Simulation summary

r2SCAN gives a substitutional Zr impurity at the Au site (Zr$_{Au}$) in L12 AuCu$_{3}$ (1 of 8 replaced) a substitutional energy of 0.29 eV.

r2SCAN+SOC predicts that a substitutional Sb impurity at the Te site (Sb$_{Te}$) (site 2 of 3) in ordered TiS$_{0.5}$Te$_{1.5}$ (space group No. 6) (1 of 12 replaced) (remark: doubtful: it includes the strain energy of another functional's geometry) has a substitutional energy of 1.23 eV.

PBEsol predicts that S substituting for N (next to 4 In and 2 Sc) in YSc2In3N6 (space group Pmmm) (1 in 24) has a substitutional energy of 0.34 eV.

PBEsol gives Al substituting for Sn in Cd3SnSe4 (space group I-42m) (1 in 4) a substitutional energy of -0.57 eV.

MACE-MPA-0 (machine-learned potential) predicts that a substitutional Zn impurity at the Ga site (Zn$_{Ga}$) (site 1 of 5) in Ba$_{2}$CuGa$_{7}$ (space group No. 21) (1 of 21 replaced) has a substitutional energy of 0.27 eV.

r2SCAN gives a substitutional In impurity at the W site (In$_{W}$) in WV$_{2}$O$_{6}$ (space group No. 136) (1 of 4 replaced) (remark: doubtful) a substitutional energy of 1.81 eV.

HSE06 gives As substituting for Se in Cu2HfS2Se (space group P-1) (1 in 4) (remark: doubtful: it includes the strain energy of another functional's geometry) a substitutional energy of 1.67 eV.

PBEsol gives a substitutional I impurity at the Cl site (I$_{Cl}$) in LuWO$_{4}$Cl (space group No. 2) (1 of 4 replaced) a substitutional energy of 1.13 eV.

HSE06 gives a substitutional Sb impurity at the Bi site (Sb$_{Bi}$) in Bi$_{2}$MnNiO$_{6}$ (space group No. 14) (1 of 8 replaced) a substitutional energy of 0.18 eV.

r2SCAN predicts that Ta_Sc in tetragonal Pt₂RhSc (space group P4/mmm, no. 123) (site fraction 1/8) has a substitutional energy of 0.51 eV.

PBEsol gives a substitutional Ru impurity at the Ge site (Ru$_{Ge}$) in Bi$_{2}$Ge$_{3}$O$_{9}$ (space group No. 176) (1 of 6 replaced) (remark: doubtful: it includes the strain energy of another functional's geometry) a substitutional energy of 3.24 eV.

PBEsol predicts that a substitutional Hf impurity at the W site (Hf$_{W}$) in Nb$_{4}$WC$_{2}$N$_{3}$ (space group No. 187) (1 of 4 replaced) has a substitutional energy of -2.50 eV.

rVV10 predicts that a substitutional Cu impurity at the Ta site (Cu$_{Ta}$) in TaS$_{2}$ (space group No. 166) (1 of 8 replaced) has a substitutional energy of 2.98 eV.

r2SCAN gives Ru substituting for Al (next to 6 Al and 6 Co) in Co2Al5 (space group P63/mmc) (1 in 20) a substitutional energy of 1.06 eV.

SevenNet-l3i5 (machine-learned potential) predicts that a substitutional Hg impurity at the Zn site (Hg$_{Zn}$) in ZnSn$_{2}$ (space group No. 225) (1 of 8 replaced) has a substitutional energy of 0.18 eV.

mBEEF predicts that a substitutional Li impurity at the Ag site (Li$_{Ag}$) in Mg$_{13}$Ag$_{2}$ (space group No. 2) (1 of 6 replaced) (remark: doubtful: it includes the strain energy of another functional's geometry) has a substitutional energy of 0.55 eV.

HSE06 predicts that a substitutional In impurity at the Zn site (In$_{Zn}$) in ordered Cd$_{0.5}$Hg$_{0.25}$Zn$_{0.25}$Te (space group No. 111) (1 of 4 replaced) (remark: doubtful: it includes the strain energy of another functional's geometry) has a substitutional energy of 0.94 eV.

r2SCAN predicts that a substitutional B impurity at the N site (B$_{N}$) (next to 3 Hf and 3 Nb) in HfNbN$_{2}$ (space group No. 187) (1 of 24 replaced) (remark: doubtful: two programs disagree under PBEsol) has a substitutional energy of 2.11 eV.

MACE-MPA-0 (machine-learned potential) predicts that a substitutional In impurity at the Mg site (In$_{Mg}$) in alpha-Mg$_{2}$C$_{3}$ (1 of 16 replaced) has a substitutional energy of 2.03 eV.

HSE06 predicts that a substitutional Ce impurity at the Ti site (Ce$_{Ti}$) in TiO$_{2}$-II (space group No. 60) (1 of 8 replaced) (remark: doubtful: it includes the strain energy of another functional's geometry) has a substitutional energy of -0.39 eV.

PBEsol gives Rh substituting for Co (6-fold site) in Sc3Co2In4 (space group P-6) (1 in 6) a substitutional energy of -1.00 eV.

PBEsol predicts that a substitutional Zn impurity at the Pd site (Zn$_{Pd}$) (site 3 of 4) in Cr$_{2}$MnPd$_{9}$ (space group No. 123) (1 of 36 replaced) has a substitutional energy of -0.86 eV.

PBEsol gives Sn at a substitutional site (Sn$_{Ni}$) in Ni (1 of 27 replaced) a substitutional energy of -0.31 eV.

optB88-vdW predicts that Au substituting for Zn in MoZn6 (space group Fm-3m) (1 in 24) (remark: doubtful: it includes the strain energy of another functional's geometry) has a substitutional energy of 0.44 eV.